compound, space group, theory, remark, result
C3H5N7O7, Pc, HSE06, -, computed least direct gap 3.64 eV; computed band gap with spin-orbit coupling 3.63 eV
trigonal Li2 N2 Np1, "P3̄m1, No. 164", r2SCAN shifted to the HSE06 gap, -, refractive index at 589 nm (across c) 3.45; refractive index at 589 nm (along c) 2.34
triclinic Cl4 Na1 Sm1, "P1̄, No. 2", r2SCAN+rVV10 shifted to the HSE06 gap, 4f levels left out, onset of direct absorption at 1 per μm 5.88 eV; computed onset above band gap 0.18 eV; onset of direct absorption at 10 per μm 6.26 eV; direct absorption at 589 nm 0.00 per μm; efficiency of an ideal solar cell 0.5 μm thick by direct absorption 0.0 %
trigonal Bi2 Fr3 Na2 Rb1, "P3m1, No. 156", r2SCAN+rVV10, -, volume 47.5 Å³ per atom